Computed values

* ReCu3Si8P12 (space group P1, No. 1): DFT (r2SCAN) shear modulus of elasticity 55 GPa, Young's modulus E 141 GPa
* Sr4ZrRu3O12 (space group C2/m): DFT (r2SCAN) shear modulus of elasticity 51 GPa, Young's modulus E 135 GPa
* Ta2Be (space group I4/mcm, No. 140): DFT (r2SCAN) shear modulus of elasticity 130 GPa, Young's modulus E 320 GPa
* Sc16Cu32Ga15N (space group Im-3m, No. 229): DFT (PBEsol) shear modulus of elasticity 37 GPa, Young's modulus E 100 GPa
* half-Heusler TiRhSn: DFT (PBEsol) shear modulus of elasticity 25 GPa, Young's modulus E 71 GPa
* cubic AlV2O4: DFT (r2SCAN) shear modulus of elasticity 92 GPa, Young's modulus E 241 GPa
* Ba3Fe2WO9 (space group P63/mmc): DFT (r2SCAN) shear modulus of elasticity 74 GPa, Young's modulus E 188 GPa
* MgTa2N3 (space group Immm, No. 71): DFT (r2SCAN) shear modulus of elasticity 162 GPa, Young's modulus E 411 GPa
* Ni5Al3 (space group Cmmm): DFT (r2SCAN) shear modulus of elasticity 86 GPa, Young's modulus E 223 GPa; vs observed: Young's modulus = 196 GPa
* MgZr6Sn (space group P-6m2, No. 187): DFT (PBEsol) shear modulus of elasticity 46 GPa, Young's modulus E 120 GPa
* KCo2In9 (space group P6/mmm, No. 191): r2SCAN+rVV10 shear modulus of elasticity 37 GPa, Young's modulus E 92 GPa
* V3GeC (space group Cmcm): r2SCAN+rVV10 shear modulus of elasticity 109 GPa, Young's modulus E 279 GPa
* Hf12ZrN7 (space group R-3, No. 148): DFT (r2SCAN) shear modulus of elasticity 74 GPa, Young's modulus E 195 GPa
* cubic antiperovskite La3AlN: DFT (r2SCAN) shear modulus of elasticity 45 GPa, Young's modulus E 112 GPa
* ZrRu3O8 (space group Immm): DFT (r2SCAN) shear modulus of elasticity 93 GPa, Young's modulus E 246 GPa
* Th2Ag (space group I4/mcm, No. 140): r2SCAN+rVV10 shear modulus of elasticity 28 GPa, Young's modulus E 75 GPa
* AgZn2O(BO3) (space group P2_1/c, No. 14): DFT (r2SCAN) shear modulus of elasticity 25 GPa, Young's modulus E 68 GPa
* Na3AlTe3 (space group P2_1/c, No. 14): r2SCAN+rVV10 shear modulus of elasticity 8 GPa, Young's modulus E 22 GPa
* LiV2F6 (space group P42/mnm): DFT (r2SCAN) shear modulus of elasticity 39 GPa, Young's modulus E 103 GPa
* Ba3Te4O11 (space group P-1, No. 2): DFT (r2SCAN) shear modulus of elasticity 18 GPa, Young's modulus E 45 GPa
* potassium chromite (KCrO2) (space group P6_3/mmc, No. 194): r2SCAN+rVV10 shear modulus of elasticity 81 GPa, Young's modulus E 202 GPa
* La3Zn3Al2 (space group Cmcm, No. 63): DFT (r2SCAN) shear modulus of elasticity 30 GPa, Young's modulus E 75 GPa
* HfAsTe (space group Immm, No. 71): r2SCAN+rVV10 shear modulus of elasticity 68 GPa, Young's modulus E 165 GPa
* Sc2SnTe4 (space group Pnma, No. 62): r2SCAN+rVV10 shear modulus of elasticity 23 GPa, Young's modulus E 58 GPa